| Formula | Space group | Method | Field gradient Vzz (Ba) [×10²¹ V/m²] | Field gradient's asymmetry (Ba) | Quadrupole coupling size (Ba) [MHz] | Highest NQR line (Ba) [MHz] |
|---|---|---|---|---|---|---|
| Rb2Ag2BaI6 | C2/m | r2SCAN+rVV10 | -4.75 | 0.55 | 27.1 | 14.2 |